Calculations on gaseous Rh(NH2)(OAc)2 (name: bis(acetato)(amido)rhodium) with ωB97M-V//ωB97X-D3(BJ) yield a ground-state multiplicity of 1. Calculations on gaseous PdO⁻ (anion of: palladium monoxide) with ωB97M-V//ωB97X-D3(BJ) yield a ground-state multiplicity of 2. With ωB97M-V//ωB97X-D3(BJ), we obtain for gaseous GeOCl⁺ (cation of: chlorooxogermanium) a ground-state multiplicity of 1. With ωB97M-V//PBE0-D3(BJ), we obtain for gaseous Ga(NEt2) a spin multiplicity of the ground state of 1.